Computed values

Al7Cu6Ni [P2/m, No. 10] | r2SCAN | bulk modulus 141 GPa
Ba2BiBr [R-3m, No. 166], on the lattice of Ba2BiI | PBEsol | bulk modulus 15 GPa
BN4PSi [R3, No. 146] | PET-OMat-S (machine-learned potential) | bulk modulus 205 GPa
C2TaZr [P-3m1, No. 164] | PET-OMat-S (machine-learned potential) | bulk modulus 259 GPa